DFT results

r2SCAN meta-GGA gives interstitial Ni in Gd3Ga5O12 (space group Ia-3d) a volume that one added Ni atom takes up of 16.2 Å³ and a change of the cell's net moment with one Ni atom added of 0.00 μB. r2SCAN meta-GGA gives an interstitial Ni atom in Gd3Al5O12 (space group Ia-3d, cubic) a volume that one added Ni atom takes up of 16.5 Å³ and a change of the cell's net moment with one Ni atom added of 0.00 μB. r2SCAN meta-GGA gives an interstitial Ni atom in Ti3AlC4 (space group Pm-3m, cubic) a volume that one added Ni atom takes up of 15.4 Å³ and a change of the cell's net moment with one Ni atom added of 0.00 μB. r2SCAN+U predicts that an interstitial Ni atom in BaLa8CoSi6O26 (space group P3, trigonal) has a volume that one added Ni atom takes up of 20.3 Å³ and a change of the cell's net moment with one Ni atom added of 0.00 μB. r2SCAN meta-GGA gives an interstitial Ni atom in HgZn2O3 (space group Fdd2, orthorhombic) a volume that one added Ni atom takes up of 14.6 Å³ and a change of the cell's net moment with one Ni atom added of 1.74 μB. r2SCAN meta-GGA predicts that interstitial Ni in NiRuS4 (space group P21/c) has a volume that one added Ni atom takes up of 13.3 Å³ and a change of the cell's net moment with one Ni atom added of 0.00 μB.